DFT results

When CuBiK2Cl6 in R3 is calculated with hybrid DFT (HSE06), the calculated band gap is 3.66 eV.
We ran DFT (r2SCAN) on Cu2LaNaAs2 in Pnnm and found that its net moment is 0.00 μB per atom.
We ran r²SCAN+rVV10 on TlKCl4 in I41/a and found that its density is 3.62 g/cm³, its energy above competing phases is -4 meV/atom and its cohesive energy is 2.84 eV/atom.
We ran DFT (r2SCAN) on NiZr6Te2 in P-62m and found that its phonon-limited resistivity at 300 K along the best direction in r2SCAN is 16.48 μΩ cm.
When Fe2LuB2 in I4/mmm is calculated with DFT (r2SCAN), the volume is 11.0 Å³ per atom.
We ran r²SCAN, of the electrons alone on DyLiSiO4 in Pnma and found that its refractive index is 1.737 and its birefringence is 0.042.
When LaBa4SbTe4 in I4/mmm is calculated with hybrid DFT (HSE06), the calculated least direct gap is 0.71 eV.
We ran DFT (r2SCAN) on Ga2Mg2O5 in C2/m and found that its density is 4.92 g/cm³, its energy above competing phases is 46 meV/atom and its cohesive energy is 5.06 eV/atom.